Calculated properties

PdCu6Au (space group P-6m2) was studied in r2SCAN, where its Au quadrupolar coupling constant CQ (absolute value) equals 57.8 MHz and its highest pure quadrupole resonance frequency of gold equals 28.9 MHz.
Within r2SCAN+rVV10, Ca2NiIr (space group R3m) is found to have an Ir quadrupolar coupling constant CQ (absolute value) of 177 MHz and a highest pure quadrupole resonance frequency of iridium of 88.6 MHz.